First-principles data

- CrSnF7 (P2/c): r²SCAN+U+rVV10 energy above competing phases 26 meV/atom
- KBa2RuNb2O9 (P2/m): r²SCAN energy above competing phases 24 meV/atom, states at Fermi level 0.10 per eV per atom
- YAu3S3 (P2/c): r²SCAN+rVV10 energy above competing phases 47 meV/atom
- MnFeCo2Al3 (I4mm): r²SCAN energy above competing phases 58 meV/atom, states at Fermi level 0.41 per eV per atom
- Cr3Ir4MoO20 (P1): r²SCAN energy above competing phases 104 meV/atom, states at Fermi level 0.22 per eV per atom
- MgSc3GeN5 (Pm): r²SCAN energy above competing phases 85 meV/atom, cohesive energy 5.68 eV/atom, states at Fermi level 0.10 per eV per atom
- (ClOF3)(ClF3) (P2_12_12_1): r²SCAN+rVV10 energy above competing phases 15 meV/atom
- MgAl3GeN5 (P2_1): r²SCAN energy above competing phases 22 meV/atom
- BaCoN (Cmcm): r²SCAN energy above competing phases 22 meV/atom, states at Fermi level 0.04 per eV per atom
- AlRhZrO5 (P2_1/c): r²SCAN energy above competing phases 64 meV/atom
- Bi2Se3 (R-3c): r²SCAN+rVV10 (remark: with spin-orbit coupling) energy above competing phases 84 meV/atom
- Fe3O4 (P2_1/m): r²SCAN+U energy above competing phases 35 meV/atom